Simulation summary

## Mo6Nb(10-10) surface (R-3), film thickness 6.8 Å
HSE06 results
calculated E_gap: 0.00 eV

## AgAu3Pt5Pd2 (Cm)
HLE17 results
calculated E_gap: 0.00 eV

## ZnCdSeTe(010) surface (Cc), film thickness 4.3 Å
HISS results
calculated E_gap: 3.34 eV

## InFeTi2(110) surface (P4/mmm), film thickness 6.1 Å
PBEsol results
calculated E_gap: 0.00 eV

## Hf2ZrTiIr8Zn4 (Imm2)
r²SCAN results
calculated E_gap: 0.00 eV

## Au6SrSi(10-10) surface (R-3m), film thickness 9.7 Å
r²SCAN results
calculated E_gap: 0.00 eV

## GaMnCuS3 (P1)
N12 results
remark: doubtful: the gap is so narrow that the bands may be crossed or inverted
calculated E_gap: 0.12 eV

## CuAg3(10-10) surface (R-3m), film thickness 8.1 Å
PBEsol results
calculated E_gap: 0.00 eV